Calculated properties

crystal  space group  functional  remark  result
SnPb5Si2  I-4  HSE06  doubtful: it includes the strain energy of another functional's geometry  formation enthalpy 0.3 eV/atom
ZnN6  P21/c  r²SCAN+D3(BJ)  -  mean atomic volume 13 Å3/atom